Simulation summary

Ta3Mo2Mn (space group Cmmm) / DFT-r2SCAN / shortest Ta–Mn distance: 2.67 Å / shortest Ta–Mo distance: 2.73 Å